| Compound | Space group | System | Method | Remark | Result |
|---|---|---|---|---|---|
| beta-Ga2O3 | C2/m | barium-for-gallium substitution, tetrahedral Ga site, charge -1, no free-carrier scattering, 1e20 defects/cm³, axes b < c < a | r²SCAN + T-matrix and Boltzmann transport | this method missed its lab check on dopants that give free carriers; the defect's scattering is probably a little low | lattice thermal conductivity at 300 K (along a) 8.47 W/(m K); lattice thermal conductivity at 300 K (along b) 13.6 W/(m K); lattice thermal conductivity at 300 K (perpendicular to a and b) 10.8 W/(m K) |
| wurtzite AlN | P63mc | Si on N's site, charge +1, 2 unpaired electrons, no free-carrier scattering, averaged over directions | r²SCAN + T-matrix and Boltzmann transport | this method missed its lab check on dopants that give free carriers; the defect's scattering is probably a little low; leaves out scattering by the defect's spin or reorientation | lattice thermal conductivity at 300 K (1e17 defects/cm³) 342 W/(m K); lattice thermal conductivity at 300 K (1e18 defects/cm³) 320 W/(m K); lattice thermal conductivity at 300 K (1e19 defects/cm³) 227 W/(m K); lattice thermal conductivity at 300 K (1e20 defects/cm³) 91.8 W/(m K) |
| 4H-SiC | P63mc | Cl on C's site, 4H polytype, hexagonal (h) C site, neutral, 1 unpaired electron, 1e20 defects/cm³, averaged over directions | HSE06 (partly with r²SCAN force constants) + T-matrix and Boltzmann transport | the same calculation in r2SCAN missed its lab check; leaves out scattering by the defect's spin or reorientation; from a small supercell, whose images affect the defect strongly | lattice thermal conductivity at 300 K (with only the defect's mass change) 350 W/(m K); lattice thermal conductivity at 300 K (with only the defect's force-constant change) 260 W/(m K) |
| α-Al2O3 | R-3c | Sc on Al's site, charge -1, 1 unpaired electron, no free-carrier scattering, 1e20 defects/cm³ | PBEsol (partly with r²SCAN force constants) + T-matrix and Boltzmann transport | the same calculation in r2SCAN missed its lab check on dopants that give free carriers; the defect's scattering is probably a little low; leaves out scattering by the defect's spin or reorientation; sensitive to a small gap between the defect's levels | lattice thermal conductivity at 300 K (perpendicular to c) 31.1 W/(m K); lattice thermal conductivity at 300 K (along c) 31.4 W/(m K) |
| ZnO | - | carbon-for-oxygen substitution, charge +3, 1 unpaired electron, C relaxed off the site, like an interstitial beside a vacancy, no free-carrier scattering, 1e20 defects/cm³, averaged over directions | HSE06 (partly with r²SCAN force constants) + T-matrix and Boltzmann transport | the same calculation in r2SCAN missed its lab check on dopants that give free carriers; leaves out scattering by the defect's spin or reorientation; rough, as an atom is too loosely held to be harmonic | lattice thermal conductivity at 300 K (with only the defect's mass change) 54.1 W/(m K) |
| rutile SnO2 | - | arsenic-for-oxygen substitution, charge +3, As relaxed off the site, like an interstitial beside a vacancy, no free-carrier scattering, 1e20 defects/cm³, averaged over directions | HSE06 (partly with r²SCAN force constants) + T-matrix and Boltzmann transport | the same calculation in r2SCAN missed its lab check on dopants that give free carriers | lattice thermal conductivity at 300 K (with only the defect's mass change) 43.1 W/(m K) |
| ZnInGaO4 | R3m | Mn on Ga's site, ordered model, neutral, 4 unpaired electrons, 1e20 defects/cm³, averaged over directions | r²SCAN + T-matrix and Boltzmann transport | this method missed its lab check; leaves out scattering by the defect's spin or reorientation; the real, disordered material conducts heat much less well | lattice thermal conductivity at 300 K (free paths limited by boundaries to 20 nm) 5.61 W/(m K); lattice thermal conductivity at 300 K (free paths limited by boundaries to 100 nm) 10.0 W/(m K); lattice thermal conductivity at 300 K (free paths limited by boundaries to 1000 nm) 16.8 W/(m K) |
| diamond (C) | - | barium on a lattice site, charge -2, no free-carrier scattering, 1e20 defects/cm³ | HSE06 (partly with r²SCAN force constants) + T-matrix and Boltzmann transport | the same calculation in r2SCAN missed its lab check on dopants that give free carriers; from a small supercell, whose images affect the defect strongly | lattice thermal conductivity at 300 K (with only the defect's mass change) 549 W/(m K); lattice thermal conductivity at 300 K (with only the defect's force-constant change) 654 W/(m K) |
| wurtzite GaN | P63mc | B on N's site, charge -1, 1 unpaired electron, no free-carrier scattering, 1e20 defects/cm³, averaged over directions | HSE06 (partly with r²SCAN force constants) + T-matrix and Boltzmann transport | the same calculation in r2SCAN missed its lab check on dopants that give free carriers; the defect's scattering is probably a little low; leaves out scattering by the defect's spin or reorientation; the change in the bonds probably reaches beyond the atoms calculated; from a small supercell, whose images affect the defect strongly | lattice thermal conductivity at 300 K (free paths limited by boundaries to 20 nm) 16.6 W/(m K); lattice thermal conductivity at 300 K (free paths limited by boundaries to 100 nm) 35.0 W/(m K); lattice thermal conductivity at 300 K (free paths limited by boundaries to 1000 nm) 57.9 W/(m K) |
| MgO | - | hafnium-for-magnesium substitution, charge +1, 1 unpaired electron, no free-carrier scattering | r²SCAN + T-matrix and Boltzmann transport | this method missed its lab check on dopants that give free carriers; the defect's scattering is probably a little low; leaves out scattering by the defect's spin or reorientation | lattice thermal conductivity at 300 K (1e17 defects/cm³) 53.7 W/(m K); lattice thermal conductivity at 300 K (1e18 defects/cm³) 53.2 W/(m K); lattice thermal conductivity at 300 K (1e19 defects/cm³) 49.2 W/(m K); lattice thermal conductivity at 300 K (1e20 defects/cm³) 33.2 W/(m K); lattice thermal conductivity at 300 K (1e21 defects/cm³) 11.9 W/(m K) |
| ZnSe | - | gallium-for-zinc substitution, charge +1, no free-carrier scattering, 1e20 defects/cm³ | HSE06 (partly with r²SCAN force constants) + T-matrix and Boltzmann transport | the same calculation in r2SCAN missed its lab check on dopants that give free carriers | lattice thermal conductivity at 300 K (with only the defect's mass change) 17.5 W/(m K) |
| Ge | - | tellurium on a lattice site, neutral | PBEsol (partly with r²SCAN force constants) + T-matrix and Boltzmann transport | the same calculation in r2SCAN missed its lab check; from a small supercell, whose images affect the defect strongly; the host's gap nearly or wholly closes in this functional; the force constants are rough | lattice thermal conductivity at 300 K (1e17 defects/cm³) 49.9 W/(m K); lattice thermal conductivity at 300 K (1e18 defects/cm³) 49.5 W/(m K); lattice thermal conductivity at 300 K (1e19 defects/cm³) 46.6 W/(m K); lattice thermal conductivity at 300 K (1e20 defects/cm³) 33.8 W/(m K); lattice thermal conductivity at 300 K (1e21 defects/cm³) 14.9 W/(m K) |